| formula | space group | system | method | remark | result | observed |
|---|---|---|---|---|---|---|
| gallium aluminum phosphide (Ga<sub>5</sub>AlP<sub>6</sub>) | #8 | -3% strain along the [010] axis, no transverse cell relaxation | PBE+D3 | doubtful | effective mass of electrons 0.35 m0 | - |
| Sr2InVO6 | Fm-3m | - | r2SCAN meta-GGA | - | length of lattice vector a 7.973 Å; volumetric mass density 5.726 g/cm3; mean nearest-neighbour (NN) spacing 2.085 Å; shortest V nearest-neighbour distance 1.870 Å; distance from V to its farthest first-shell neighbor 1.870 Å | - |
| Co2GeSi | P21 | - | PET-MAD-S 1.6+D3(BJ) (machine-learned potential) | - | atomic volume 11.0 Å3/atom | - |
| scandium indium nitride (ScInN<sub>2</sub>) | #166 | uniaxial strain ∥ [0001]: -1.5% | DFT (PBEsol) | - | calculated band gap 1.93 eV | - |
| Na<sub>2</sub>Bi<sub>2</sub>SO<sub>3</sub> | #44 | - | DFT (PBE) | - | distance from Bi to its farthest first-shell neighbor 2.414 Å | - |
| In<sub>2</sub>PAs | #156 | -1.5% strain along the [0001] axis, no transverse cell relaxation | HSE06@PBE | - | calculated E<sub>g</sub> (direct) 0.920 eV | - |
| strontium gallium bismuth oxide (Sr<sub>2</sub>GaBiO<sub>6</sub>) | #225 | cell parameters taken from Sr<sub>2</sub>GaTaO<sub>6</sub> | HSE06 hybrid DFT | - | calculated band gap 1.63 eV | - |
| FePSe<sub>3</sub> | #12 | cell parameters taken from FePS<sub>3</sub> | rev-vdW-DF2 | doubtful: the gap is so narrow that the bands may be crossed or inverted | calculated band gap 0.03 eV | unstrained FePSe3 (rhombohedral, R-3): optical gap 1.3 eV |